DFT results

With HSE06, we obtain for Li6As2O6SeS (space group R3) a calculated band-gap energy of 3.4 eV. With r2SCAN+rVV10, we obtain for ScPdSi (space group P-62m) a D(E) averaged from about 0.2 eV below to about 0.2 eV above EF of 0.522 states/eV per atom.